Calculated properties

Formula & Symmetry & Functional & Result \\
\hline
AgAlS2 & R-3m & r2SCAN + spin-orbit coupling & valence spin splitting 0.00 meV; valence spin splitting coefficient α 0.00 eV Å; conduction spin splitting 0.00 meV; conduction spin splitting coefficient α 0.00 eV Å \\
C2H6Zn & P21/c, No. 14 & r2SCAN + spin-orbit coupling & valence spin splitting 0.00 meV; valence spin splitting coefficient α 0.00 eV Å; conduction spin splitting 0.00 meV; conduction spin splitting coefficient α 0.00 eV Å \\
RbH3 & R3m, No. 160 & r2SCAN + spin-orbit coupling & valence spin splitting 0.00 meV; conduction spin splitting 14 meV \\
LuScO2I2 & C2/m, No. 12 & r2SCAN + spin-orbit coupling & valence spin splitting 0.00 meV; valence spin splitting coefficient α 0.00 eV Å; conduction spin splitting 0.00 meV; conduction spin splitting coefficient α 0.00 eV Å \\
paraelectric lithium niobate & - & r2SCAN + spin-orbit coupling & valence spin splitting 0.00 meV; valence spin splitting coefficient α 0.00 eV Å; conduction spin splitting 0.00 meV; conduction spin splitting coefficient α 0.00 eV Å \\
rock-salt thallium bromide & Fm-3m, No. 225 & r2SCAN + spin-orbit coupling & valence spin splitting 0.00 meV; valence spin splitting coefficient α 0.00 eV Å; conduction spin splitting 0.00 meV; conduction spin splitting coefficient α 0.00 eV Å \\
KNaAg2I4 & I222 & r2SCAN + spin-orbit coupling & valence spin splitting 0.00 meV; valence spin splitting coefficient α 0.08 eV Å; conduction spin splitting 0.00 meV; conduction spin splitting coefficient α 0.09 eV Å \\
TlNCl & Immm, No. 71 & r2SCAN + spin-orbit coupling & valence spin splitting 0.00 meV; valence spin splitting coefficient α 0.00 eV Å; conduction spin splitting 0.00 meV; conduction spin splitting coefficient α 0.00 eV Å \\
PbVOF5 & Pbcm, No. 57 & r2SCAN + spin-orbit coupling & valence spin splitting 0.00 meV; valence spin splitting coefficient α 0.00 eV Å; conduction spin splitting 0.00 meV; conduction spin splitting coefficient α 0.00 eV Å \\
NaP15 & P-1, No. 2 & r2SCAN + spin-orbit coupling & valence spin splitting 0.00 meV; valence spin splitting coefficient α 0.00 eV Å; conduction spin splitting 0.00 meV; conduction spin splitting coefficient α 0.00 eV Å \\
Rb3AlO3 & C2/m, No. 12 & r2SCAN + spin-orbit coupling & valence spin splitting 0.00 meV; valence spin splitting coefficient α 0.00 eV Å; conduction spin splitting 0.00 meV; conduction spin splitting coefficient α 0.00 eV Å \\
Ba10N5Cl4F & R-3m & r2SCAN + spin-orbit coupling & valence spin splitting 0.00 meV; valence spin splitting coefficient α 0.00 eV Å; conduction spin splitting 0.00 meV; conduction spin splitting coefficient α 0.00 eV Å \\
C16H14N2O10 & P-1, No. 2 & r2SCAN + spin-orbit coupling & valence spin splitting 0.00 meV; valence spin splitting coefficient α 0.00 eV Å; conduction spin splitting 0.00 meV; conduction spin splitting coefficient α 0.00 eV Å \\
La4Zn3O9 & Pnma, No. 62 & r2SCAN + spin-orbit coupling & valence spin splitting 0.00 meV; valence spin splitting coefficient α 0.00 eV Å; conduction spin splitting 0.00 meV; conduction spin splitting coefficient α 0.00 eV Å \\
YCuS2 & R-3m, No. 166 & r2SCAN + spin-orbit coupling & valence spin splitting 0.00 meV; valence spin splitting coefficient α 0.00 eV Å; conduction spin splitting 0.00 meV; conduction spin splitting coefficient α 0.00 eV Å \\
C18H14Cl2PdS2 & P-1, No. 2 & r2SCAN + spin-orbit coupling & valence spin splitting 0.00 meV; valence spin splitting coefficient α 0.00 eV Å; conduction spin splitting 0.00 meV; conduction spin splitting coefficient α 0.00 eV Å \\